Formula & System & Theory & Remark & Result \\
\hline
180° (110) wall between ferroelectric domains of Pca21 orthorhombic Hf0.5Zr0.5O2 & with the tetragonal pattern reversed and the polar layers in register, cations ordered in planes that alternate along b & r²SCAN+rVV10 & not checked against measurements & γDW 162.7 mJ/m²; domain-wall migration barrier for a one-step move of the whole wall, oxygen crossing the cation plane 52.0 mJ/m²; field that removes the barrier for the whole wall to move at 0 K (with oxygen crossing the cation plane) 4.5 MV/cm; polarization jump across the wall, with O passing through the cation plane 134.1 μC cm⁻²; interfacial expansion normal to the DW -7 pm \\
R3c-LiNbO3, 180° wall on (11-20) & 180° Y wall under +3% basal-plane biaxial strain & HSE06 on r²SCAN+rVV10 geometries & not checked against measurements & γDW 182.2 mJ/m²; ΔE‡ for a one-step displacement of the whole domain wall, per wall area 31.2 mJ/m² \\
wurtzite Al0.583Y0.417N, 180° domain wall, (11-20) wall plane & armchair IDB, one randomly generated alloy supercell, N = 240 sites & r²SCAN+rVV10 & not checked against measurements & γDW 158 mJ/m²; average Peierls-type barrier for one-step motion of a flat domain wall 170 mJ/m² \\
the 180° domain wall on (110) in tetragonal PbTiO3 & at +2% biaxial strain across the polar axis & r²SCAN & not checked against measurements; the wall didn't survive in r2SCAN+rVV10 & γDW 199.6 mJ/m²; ΔE‡ for a one-step displacement of the whole domain wall, per wall area 128.4 mJ/m² \\
the 180° domain wall on (010) in polar orthorhombic (Pca21) HfO2 & with the tetragonal pattern kept and the polar layers in register & PBEsol & not checked against measurements & γDW 394.3 mJ/m²; domain-wall migration barrier for a one-step shift of the whole wall, with O staying in its cation tetrahedron 71.2 mJ/m²; change in polarization across the wall, with oxygen staying in its cation tetrahedron 108.7 μC cm⁻² \\
the 180° domain wall on (11-20) in wurtzite BeO & the armchair inversion boundary, at -2% biaxial strain across the polar axis & PBEsol & not checked against measurements & γDW 281.6 mJ/m²; ΔE‡ for a one-step displacement of the whole domain wall, per wall area 321.3 mJ/m²; ΔP across the domain wall 260.5 μC cm⁻² \\
the 180° domain wall on (31-40) in wurtzite GaP & an IDB* with a kink every 3½ cells, whose step moves those kinks & r²SCAN & not checked against measurements & γDW 279.5 mJ/m²; ΔE‡ for a one-step displacement of the whole domain wall, per wall area 143.9 mJ/m²; ΔP across the domain wall 188.0 μC cm⁻² \\
wurtzite BN, 180° domain wall, (10-10) wall plane & IDB* zigzag inversion domain boundary, +2% biaxial strain perpendicular to the c axis & LDA on r²SCAN+rVV10 geometries & not checked against measurements & γDW 797.2 mJ/m²; ΔE‡ for a one-step displacement of the whole domain wall, per wall area 1599.1 mJ/m² \\